Formula	Symmetry	Case	Functional	Mean density of states in a window of roughly ±0.2 eV centred on EF [states/eV per atom]	E_strained − E_unstrained [meV per atom]	Mean in-plane stress (negative in compression) [GPa]
monoclinic ordered NiGe0.5Si0.5	No. 4	(001) in-plane biaxial strain of -2.4%	PBEsol	0.374	6.119	-3.342